Calculated properties

r2SCAN+rVV10 gives the reaction Si-N + H2 → Si-H + H-N of one molecule with one Si-N bond in Si2N2O in non-crystalline form (in the transition state of attack at Si bonded to 4 N, leaving N bonded to 3 Si at 120° and 132° to the reacting bond, a single 1.77 Å bond selected for low TS energy) (remark: a learned potential made the glass; other bonds change too; the highest of 2 saddles) a distance from the attacked Si to the leaving N of 1.97 Å, a distance from the attacked Si to the molecule's attacking H of 2.10 Å, a distance from the molecule's attacking H to the transferred H of 1.68 Å and a distance from the leaving N to the transferred H of 1.03 Å.
r2SCAN+rVV10 gives the reaction Si-N + CH3OH → Si-OCH3 + H-N of one molecule with one Si-N bond in amorphous SiN:H network in which H makes up 20% of the atoms (Si44N62H26 cell) (in the pre-reactive complex formed at one typical 1.76 Å bond, where the Si to be attacked has 4 N neighbours in the host and the leaving N binds 3 Si at 120° and 122° to that bond) (remark: the glass is a bond-switching model; other bonds change too) a distance from the attacked Si to the leaving N of 1.76 Å, a distance from the attacked Si to the molecule's O of 5.35 Å, a distance from the molecule's O to the transferred H of 0.98 Å and a distance from the leaving N to the transferred H of 4.34 Å.
r2SCAN+rVV10 gives the reaction Si-N + CH3OH → Si-OCH3 + H-N of one molecule with one Si-N bond in hydrogenated amorphous SiCN with 39 atomic percent hydrogen (simulated as Si36N22C28H54) (at one 1.76 Å bond picked as typical, with the attacked Si bonded to 4 N, and the leaving N to 1 H and 2 Si at angles of 112° and 113° to the bond, in the product) (remark: the glass is a bond-switching model; other bonds change too) a distance from the attacked Si to the leaving N of 4.17 Å, a distance from the attacked Si to the molecule's O of 1.72 Å, a distance from the molecule's O to the transferred H of 2.46 Å and a distance from the leaving N to the transferred H of 1.01 Å.
r2SCAN+rVV10 predicts that the reaction Si-N + H2O → Si-OH + H-N of one molecule with one Si-N bond in amorphous SiBCN with 8% H (modelled as Si28B24N54C8H10) (at one 1.72 Å bond picked as typical, with the attacked Si bonded to 3 N and 1 C, and the leaving N to 1 B and 2 Si at angles of 108° and 117° to the bond, with the molecule beside it, before it reacts) (remark: the glass is a bond-switching model; other bonds change too) has a distance from the attacked Si to the leaving N of 1.73 Å, a distance from the attacked Si to the molecule's O of 2.78 Å, a distance from the molecule's O to the transferred H of 1.02 Å and a distance from the leaving N to the transferred H of 2.98 Å.